hybrid DFT (HSE06) predicts that a complex of N replacing C and O replacing C in 4H-silicon carbide (ground-state structure at each charge state q) (remark: the pair may not be bound; its two charges lie on unlike sites or axes; not checked against measurements) has a transition level above the valence band top at a hydrostatic volume change of -1.5% (+2/+1) of 1.730 eV, a transition level above the valence band top at a hydrostatic volume change of +1.5% (+2/+1) of 1.652 eV, a transition level above the valence band top at -2% biaxial strain in the (001) plane (+2/+1) of 1.598 eV, a transition level above the valence band top at +2% biaxial strain in the (001) plane (+2/+1) of 1.571 eV, a transition level above the valence band top at -1% strain under uniaxial stress along [100] in the most favourable orientation (+2/+1) of 1.605 eV and a transition level above the valence band top at +1% strain under uniaxial stress along [100] in the most favourable orientation (+2/+1) of 1.559 eV.